{"formula": "monoclinic ReMoPSb3", "sg": "Cm, #8", "xc": "HSE06", "calculated VBM–CBM gap [eV]": 0.00}
{"formula": "rhombohedral HgGaSbS", "sg": "R3m, #160", "xc": "HSE06", "calculated smallest valence-to-conduction band gap at the same k-point [eV]": 0.266}
{"formula": "monoclinic PtPd3Ge4 (platinum palladium germanide)", "sg": "Pm, #6", "xc": "r2SCAN", "V/N [Å³/atom]": 16.2}
{"formula": "orthorhombic intermetallic Mn2FePb3", "sg": "Cmmm, #65", "xc": "LDA", "density of electronic states g(E) within roughly 0.2 eV on either side of the Fermi level [states/eV per atom]": 0.600, "DOS spin polarization near EF [%]": -23.79, "Hill-averaged shear modulus GH [GPa]": 58.84, "aggregate Young's modulus Y (VRH) [GPa]": 150.2, "largest on-site spin moment [μ_B]": 2.301, "orbital moment of the most magnetic element [μ_B]": 0.082}
{"formula": "rhombohedral intermetallic Sc4RuAu2Ga", "sg": "R-3m, #166", "xc": "PBEsol", "elastic stiffness c33 [GPa]": 202.3, "elastic stiffness c44 [GPa]": 33.80, "VRH Poisson's ratio": 0.347, "polycrystalline longitudinal sound velocity [km s⁻¹]": 4.450, "transverse wave speed cT in a polycrystalline solid [km s⁻¹]": 2.152, "elastic Debye temperature θD [K]": 274.7}
{"formula": "orthorhombic Ba3ScAlO6 (barium scandium aluminum oxide)", "sg": "Cmmm, #65", "xc": "HSE06", "V/N [Å³/atom]": 15.6}
{"formula": "CH3SnNO", "sg": "Pnma", "xc": "rVV10", "formation energy per atom [eV/atom]": -0.15}
{"formula": "monoclinic RbInP (rubidium indium phosphide)", "sg": "C2/m, #12", "xc": "LDA", "remark": "doubtful", "electron effective mass m* [m_0]": 0.20}
{"formula": "tetragonal ordered RbO4I0.5Br0.5", "sg": "I-4m2, #119", "case": "under an applied pressure of 2.5 GPa", "xc": "r2SCAN", "V/N [Å³/atom]": 17.5}
{"formula": "MgCdSe2", "sg": "Cm", "xc": "r²SCAN0", "calculated VBM–CBM gap [eV]": 3.42}
{"formula": "monoclinic PdGeTe3", "sg": "C2/m, #12", "xc": "LDA", "589 nm reflectivity [%]": 46.63, "real refractive index (589 nm)": 3.166, "optical extinction coefficient at a wavelength of 589 nm": 2.525, "real refractive index (193 nm)": 1.368, "optical extinction coefficient at a wavelength of 193 nm": 1.990}
{"formula": "orthorhombic Na2PdS2 (sodium palladium sulfide)", "sg": "Cmc2_1, #36", "xc": "r2SCAN", "V/N [Å³/atom]": 19.8}
{"formula": "UPt4B", "sg": "P6/mmm", "xc": "PBEsol+SOC", "density of electronic states g(E) within roughly 0.4 eV on either side of the Fermi level [states/eV per atom]": 1.215, "largest on-site spin moment [μ_B]": 1.758, "magnitude of the largest atomic orbital magnetic moment [μ_B]": 3.038}
{"formula": "monoclinic strontium nitride", "sg": "C2/m, #12", "case": "+3% uniaxial deformation along [100]", "xc": "r2SCAN", "directionally averaged hole effective mass (harmonic mean) [m_0]": 1.472, "strain energy Es [meV per atom]": 2.048, "σ_uniaxial (tensile > 0) [GPa]": 1.041}
{"formula": "orthorhombic ordered Ba0.5Sr0.5NiZnGe2", "sg": "C222, #21", "case": "under an applied pressure of 4 GPa", "xc": "LDA", "density of electronic states g(E) within roughly 0.2 eV on either side of the Fermi level [states/eV per atom]": 0.481}
{"formula": "monoclinic C18H10Cl2P2O4", "sg": "P2_1/c, #14", "xc": "rVV10", "density of electronic states g(E) within roughly 0.4 eV on either side of the Fermi level [states/eV per atom]": 0.079, "Hill-averaged shear modulus GH [GPa]": 6.59, "aggregate Young's modulus Y (VRH) [GPa]": 17.00, "VRH Poisson's ratio": 0.291}